Computed values

At the PBEsol level, Se substituting for S in RaSrS2 (space group R-3m) (1 in 14) shows a computed widest gap near the Fermi level of 2.130 eV and a computed gap between filled and empty levels of 2.130 eV. At the HSE06 level, a Tl substitutional on K in K2LiScCl6 (space group I4/m) (1 in 10) shows a computed widest gap near the Fermi level of 5.347 eV and a computed gap between filled and empty levels of 5.347 eV.